First-principles data

* La3ScO6 [R3]: DFT-PBEsol volume 15.4 Å³ per atom
* orthorhombic Al<sub>3</sub>InAs<sub>2</sub>Sb<sub>2</sub> [Cmm2, orthorhombic]: hybrid DFT (HSE06) (remark: doubtful: it includes the strain energy of another functional's geometry) energy of formation -0.38 eV per atom
* TaVSi [P-62m]: hybrid DFT (HSE06) density of states within about 0.4 eV of the Fermi level 0.176 states/eV per atom, spin polarisation near the Fermi level -18.92 %, largest spin moment on one atom 1.546 μB
* cubic GaCuRhTa(1 1 0) surface [F-43m, cubic], 6.5 Å film: SevenNet-l3i5+D3(BJ) (machine-learned potential) surface energy 2.01 J/m²
* SnPtS3Te [P3m1], P substituting for S (site 2 of 3), 1 in 12: vdW-DF-C09 (remark: doubtful: it includes the strain energy of another functional's geometry) substitution energy 0.67 eV
* monoclinic HgPbBaO<sub>2</sub>Br<sub>2</sub> [Cm, monoclinic]: HISS+SOC (remark: doubtful) hole mass (harmonic mean over directions) 4.181 m_e
* trigonal Fe<sub>5</sub>Ge [P-3m1, trigonal]: DFT (r2SCAN) density of states within about 0.2 eV of the Fermi level 0.586 states/eV per atom, spin polarisation near the Fermi level -44.59 %, largest spin moment on one atom 2.788 μB
* tetragonal InSc [P4/mmm, tetragonal], substitutional Hf on the Sc site, 1 in 16: DFT (r2SCAN) substitution energy 0.77 eV